pristine Pt(111), Pt atom (in C9H15Pt; bonded to 8 C) of the adsorbed product of the step Pt(MeCp)Me3 → C9H15Pt* + H* (Pt(MeCp)Me3 dissociates at a C-H bond of the ring's methyl), at a coverage of 0.94/nm²
functional: r2SCAN ΔSCF on r2SCAN+rVV10 geometries
remark: its lab check passed, but had no case like this; the program warned about the relaxation's electronic state; the product may have lower forms; a charge-transfer final state, so the main line may lie higher; less sure for a transition metal in a compound
Pt 4f7/2 core-level binding energy relative to EF (calibrated against one experimental peak): 73.08 eV
ΔBE(Pt 4f7/2) vs. the substrate peak: 2.02 eV
final-state term of ΔEB(Pt 4f7/2) relative to the substrate peak: 1.03 eV